Calculated properties

Q: What does PBEsol give for a single W atom adsorbed at a close-packed step of Pd(100) (remark: the adatom is metastable, as it's lower once it enters or rearranges the surface)?
A: The distance to the nearest Pd atom (at the step's foot) is 2.36 Å, the Bader charge (at the step's foot) is 1.03 e and the magnitude of its Hirshfeld spin moment (at the step's foot) is 0.00 μB.